{"compound": "PRhTa(110) slab", "space_group": "Pnma", "method": "DFT-r2SCAN", "surface energy σ [J m-2]": 1.82}
{"compound": "AsClNbO5Rb", "space_group": "P4/nmm", "method": "r2SCAN+rVV10", "average volume per atom [Å^3/atom]": 18.9}
{"compound": "Ta2N (ditantalum nitride)", "space_group": "P42/mnm", "system": "(301)-oriented surface", "method": "DFT-r2SCAN", "surface energy σ [J m-2]": 2.77}
{"compound": "Sr3CaTi4O12", "space_group": "Pm", "system": "(010) surface, on: cation", "method": "DFT-r2SCAN", "remark": "with the H2O split", "H2O adsorption energy at a metal or metalloid cation site [eV]": -1.44, "adsorption energy difference (H2O minus NH3) at a metal or metalloid cation site [eV]": -0.40}